First-principles data

ordered Sn$_{0.5}$Ge$_{0.5}$S$_{2}$ in Pc, #7 / PBEsol+D3(BJ) / enthalpy of mixing ΔH$_{mix}$ from the Pna21 end members SnS$_{2}$ and GeS$_{2}$: -4.645 meV atom⁻¹